RPBE//r2SCAN+rVV10 predicts that the removal of one surface atom as HfF4(g) on hydroxylated monoclinic HfO$_2$(001) with a bridging OH coverage of 7.6 per nm², in which 5.7 OH per nm² have been replaced by F (1.05 nm² cell) (remark: not checked against measurements; an upper bound) has a removal energy (at the easiest site found, with any ligands taken from the surface) of 3.07 eV.
r2SCAN gives diffusion of the Si vacancy along the Σ3 (112)[1-10] symmetric tilt grain boundary in fluorite CoSi2 (remark: not checked against measurements) a migration barrier (along [1-10]) of 1.06 eV, a migration barrier (along [11-1]) of 1.70 eV, a migration barrier in the easiest direction minus the bulk's of -0.86 eV and a migration barrier in the easiest direction minus the bulk's, plus the segregation energy of -1.75 eV.
r2SCAN predicts that an In atom (bonded to 6 O; 3.89 Å from the defect) at an O vacancy holding one H (charge -1; as H on metal; the missing O was bonded to 1 In and 2 Ga; nearest metals Zn at 1.7 Å, In at 1.8 Å, In at 2.3 Å, In at 2.4 Å and Ga at 3.5 Å) in amorphous In-Ga-Zn-O (In:Ga:Zn = 4:1:1) (remark: not checked against measurements; a learned potential made the glass; metals trap two of the electrons, and in HSE06 such forms are almost never as stable as charge +1; without the cell's charged background, about 0.2 eV higher per unit of positive charge; with the core hole its sign may differ) has an initial-state In 1s binding-energy shift (relative to its element's mean in the defect-free film) of -0.14 eV and an initial-state In 1s binding-energy shift (relative to the same atom without the defect) of 0.09 eV.
RPBE-D3//r2SCAN+rVV10 gives Si(OEt)4 adsorbed on amorphous SiO2 with 4.1 OH per nm² (coverage 0.69 per nm², intact) (remark: the same calculation in r2SCAN+rVV10 missed its lab check; one small patch, and a learned potential made the glass; the surface is metastable, as it has a lower form) an adsorption energy (negative if bound) of -1.46 eV.
r2SCAN+rVV10//rev-vdW-DF2 predicts that adsorbed CHCHCO on Ru(0001) (remark: the same calculation in rev-vdW-DF2 missed its lab check) has a formation energy (against CH4(g), H2O(g) and H2(g)) of 2.94 eV.
r2SCAN+rVV10 predicts that a gain peak (mostly the umbrella of CH3 bonded to Si) in the infrared difference spectrum (after less before, reacting groups only, field normal to the surface, 20 cm-1 line width) of the step Si-H* + SiMe3(NMe2) → Si-SiMe3* + HNMe2 on hydrogen-terminated silicon (111) with one hydrogen atom on every surface atom (1.2 nm² cell) (remark: the product may have lower forms) has a harmonic wavenumber of 1267 cm-1.
r2SCAN+rVV10 predicts that an N atom (bonded to 2 C and Si, and to Ga of the surface) of intact adsorbed SiH(NMe2)3 on OH-terminated amorphous InGaZnO$_4$ (6.9 OH nm⁻²) (coverage 0.86 per nm²) (remark: one small patch, and a learned potential made the glass; the surface is metastable, as it has a lower form; at best metastable, as a reacted form is lower) has a shortest bond length N-C of 1.47 Å, a longest bond length N-C of 1.48 Å, a bond length N-Si of 1.89 Å, a bond length N-Ga (to the surface) of 2.04 Å and a height above the adsorbate-free surface's top heavy atom of 1.0 Å.
r2SCAN-D4/SMD//B3LYP-D4 predicts that Ge-H bond cleavage in GeH(SiH$_3$)F-H (SiGe cluster model) by aqueous HF (3 further explicit waters, etchant at 1 mol/L, associative path) (remark: this method missed its lab check; the change with temperature is unreliable; ωB97M-V's barriers for Ge and SiGe are far above those from measured etch rates) has a log10 of the Eyring rate per bond in s⁻¹ (80 °C, 1 mol/L of etchant) of -3.6.
r2SCAN gives the asymmetric 46.8° grain boundary (1 -12 8)/(14 -3 2) (Σ19) in fcc Ir (remark: not checked against measurements) a grain boundary energy of 1.69 J/m².
RPBE//rev-vdW-DF2 gives dissociation of adsorbed SiI$_3$CH$_2$CHCH$_2$ into adsorbed SiI$_2$CH$_2$CHCH$_2$ and an adsorbed I atom on Si-terminated IrSi(011) (axes b < a < c) (remark: the reactant is unbound in this method, so this means little) an activation barrier from the adsorbed reactant of 0.53 eV.
r2SCAN-D4//ωB97X-D3(BJ) gives the gas-phase dissociative electron attachment e⁻ + MoCl4(PMe3) → MoCl3(PMe3) + Cl⁻ (remark: not checked against measurements; a ground state's spin is unsure) a thermochemical threshold energy at 0 K of -0.05 eV.
r2SCAN gives Li on Ga's site next to interstitial Li in wurtzite GaN in P63mc (charge -1, Cs symmetry, local vibrational mode: the highest of 9 found about its light atoms) (remark: further local modes may be missing) an isotope shift of the harmonic wavenumber (⁶Li in place of ⁷Li at both of the defect's Li) of 52.6 cm-1 and an isotope shift of the harmonic wavenumber (¹⁵N in place of ¹⁴N at an N 1.85 Å from the defect's Li) of -4.3 cm-1.
r2SCAN predicts that Al diffusion along the Σ17 (410)[001] symmetric tilt grain boundary in fcc Cu (remark: this method missed its lab check) has a migration barrier of the pair of substitutional Al and a vacancy on Cu sites (along [001]) of 0.74 eV and a migration barrier of the Al interstitial or interstitialcy (along [001]) of 0.44 eV.
PBEsol predicts that Li$_3$In$_2$ in R-3m, rhombohedral (r2SCAN structure) has a product ρλ of resistivity and mean free path (constant mean free path, along a) of 15.3 ×10⁻¹⁶ Ω m², a product ρλ of resistivity and mean free path (constant mean free path, along c) of 21.8 ×10⁻¹⁶ Ω m² and a product ρλ of resistivity and mean free path (constant mean free path, from the conductivity's mean over directions) of 17.0 ×10⁻¹⁶ Ω m².
rev-vdW-DF2 on r2SCAN+rVV10 geometries gives one Bi atom on free-standing monolayer h-BN with a four-atom hole (one B and its three neighbours) (remark: not checked against measurements) a barrier to pass through the sheet from where it lands of 3.18 eV.
ωB97M-V//ωB97X-D3(BJ) predicts that gaseous PbCl⁻ (triplet, anion of: lead monochloride) (remark: the singlet is spin-contaminated, so the true gap is probably about twice this) has an electronic energy of the singlet relative to the triplet of 0.18 eV.
r2SCAN + T-matrix and Boltzmann transport predicts that Al-site Bi in wurtzite AlN in P6$_3$mc, hexagonal (charge +2, no free-carrier scattering, 1e20 defects/cm³) (remark: this method missed its lab check on dopants that give free carriers; the defect's scattering is probably a little low) has a lattice thermal conductivity at 300 K (perpendicular to c) of 104 W/(m K) and a lattice thermal conductivity at 300 K (along c) of 108 W/(m K).
PBE0-D3(BJ)//ωB97X-D3(BJ) gives the gas-phase dissociation ZnEt(OSiMe3) → Zn(OSiMe3) + C2H5 (remark: not checked against measurements) a bond dissociation energy at 0 K of 2.89 eV.
HSE06 ΔSCF on r2SCAN geometries gives the N-C pair (N$_\text{C}$–C$_\text{Si}$) in 4H-SiC (4H polytype, charge +1, on the Si site with 4 C at 1.88 to 1.89 Å and the C site with 4 Si at 1.88 to 1.90 Å, atom: N with 3 Si at 1.78 Å, part of the defect) (remark: such values missed their lab check) a core-level N 1s binding-energy shift (relative to N on C's site at charge +1) of -1.63 eV.
ωB97X-D3(BJ) predicts that gaseous Ir(acac) (name: (acetylacetonato)iridium) has a zero-point energy of 3.106 eV.
DD-PBE0 on HSE06 geometries predicts that the H interstitial in monoclinic ZrO$_2$ (charge 0, spin 1/2, about C1 symmetry, nucleus: Zr with 7 O at 2.05 to 2.29 Å, 3.32 Å from the atom with the most spin) (remark: this charge is never the stable one) has a net spin on the atom (in its Voronoi cell) of 0.053 electrons.
a mean-field microkinetic model on r2SCAN+rVV10//rev-vdW-DF2 (worse than guessing on published processes) gives thermally driven ALD of rhodium on the (111) face of Rh from successive pulses of Rh(C5H7O2)(CO)$_2$, O$_2$ and H$_2$ (doses: 10 Pa for 2 s then 100 Pa for 10 s then 100 Pa for 10 s, with 5 s purges, acac: acetylacetonate) (remark: this model missed its lab check; the model has no sink for the precursor's carbon, so any that stays limits growth; the slab's lower magnetic state isn't used) a lowest temperature of the ALD window (scanned from 50 to 400 °C) of 100 °C.
RPBE ΔSCF on r2SCAN+rVV10 geometries gives an N atom (bonded to 2 C and Si) of gaseous (di-sec-butylamino)silane (SiH3(NsBu2)) (isolated molecule) a core-level N 1s binding energy (from the vacuum level, calibrated to one measured line) of 403.51 eV and a core-level N 1s binding-energy shift (relative to N bonded to 3 H in gaseous NH3) of -2.01 eV.
PBEsol gives P$_\text{i}$ diffusion in β-Ga$_2$O$_3$ (path: the lowest for long-range travel along one line, charge +3) (remark: not checked against measurements) a migration barrier of 1.72 eV, a migration volume (positive if pressure raises the barrier) of -8.6 Å³, a slope of the migration barrier with tensile biaxial strain in the (001) plane of 215 meV/% and a slope of the migration barrier with tensile strain under uniaxial stress along [100] of 25 meV/%.
ωB97X-D3(BJ) gives gaseous Fe(C2H4)(CO)4 (name: tetracarbonyl(ethylene)iron) a zero-point energy of 2.440 eV.
r2SCAN with HSE06 band edges predicts that Ti-site As in Pb$_2$ZrTiO$_6$ in R3m, rhombohedral (remark: the host's gap is unsure; this method missed its lab check) has a transition level above valence band (+1/-1) of 2.60 eV and a transition level below conduction band (+1/-1) of 1.27 eV.
DD-PBE0 gives one absorbed water molecule (undissociated or split into a hydroxyl pair) in an amorphous oxide with cation ratio In:Ga:Zn = 2:1:3 (at a site beside a void where it rests at charge 0 as two hydroxyls, with O bonded to Zn at 2.16 Å, In at 2.19 Å, Zn at 2.29 Å, and O bonded to Zn at 2.02 Å, Zn at 2.16 Å, In at 2.16 Å, Fermi level at the conduction band minimum, against water vapour) (remark: a learned potential made the glass; not checked against measurements, and a related check on crystals missed; without dispersion; one site in one model) a formation energy (charge 0) of -1.57 eV.
transition-state theory on optB88-vdW//r2SCAN+rVV10 gives the reaction Mo(CO)6 → Mo(CO)5* + CO at a full inhibitor layer of bis(dimethylamino)dimethylsilane (bound by SiMe2(NMe2)2 + H* → SiC4H12N* + C2H7N; 1.8 per nm²), less one molecule per cell, on amorphous Al$_2$O$_3$ surface with an OH density of 7.2 nm⁻² (1.11 nm² cell, gas at 10 Pa) (remark: not checked against measurements; an unconfirmed saddle; one patch of a glass that a learned potential made; the slab has a lower form; with estimated vibrations) a Arrhenius activation energy of the reaction from the adsorbed state (250 °C) of 1.08 eV, a log10 of the rate constant of the reaction from the adsorbed state in s⁻¹ (250 °C) of 1.7, a log10 of the reverse rate constant in s⁻¹ (250 °C) of 6.3 and a log10 of the reaction probability per collision (250 °C) of -6.9.
LAK on r2SCAN geometries predicts that an O atom (bonded to 2 In and 2 Zn; 1.90 Å from the defect) at interstitial H (charge -1; as a hydroxyl; nearest metals Zn at 2.3 Å, Zn at 2.5 Å, In at 2.6 Å, In at 2.6 Å and In at 2.9 Å) in amorphous In-Ga-Zn-O (In:Ga:Zn = 3:1:2) (remark: such values missed their lab check; a learned potential made the glass; it may ionize in a larger cell; metals trap two of the electrons, and in HSE06 such forms are almost never as stable as charge +1) has a quadrupole coupling C_Q of ¹⁷O of -2.05 MHz.
r2SCAN+rVV10 gives the band of the O-H stretch of weakly hydrogen-bonded OH bonded to three In (the higher in wavenumber of 2 such; one mode per cell) at the reacting site after the step O-H* + HfCl4 → O-HfCl3* + HCl on hydroxylated bixbyite In2O3(111), with 3.4 bridging OH per nm² (1.8 nm² cell) (remark: not checked against measurements; the product may have lower forms) an infrared intensity (per cell, field normal to the surface) of 87 km/mol.
LDA predicts that HfO$_2$:(Y,Nb) in the polar Pca2₁ phase, on 6.25% and 6.25% of cation sites respectively ((001) film at -2% biaxial strain, one quasi-random Hf28Y2Nb2O64 cell) (remark: not checked against measurements) has a lattice constant a of 5.085 Å, a lattice constant b of 4.889 Å and a lattice constant c of 5.083 Å.
scalar-relativistic r2SCAN predicts that an isolated pair of neutral Ta and W atoms (lowest electronic state found, positive if the W end is positive) has a dipole moment (0.45 Å apart) of 0.11 D, a dipole moment (0.5 Å apart) of -0.26 D, a dipole moment (0.6 Å apart) of -1.09 D, a dipole moment (0.7 Å apart) of -4.58 D, a dipole moment (0.8 Å apart) of -1.15 D and a dipole moment (0.9 Å apart) of -0.90 D.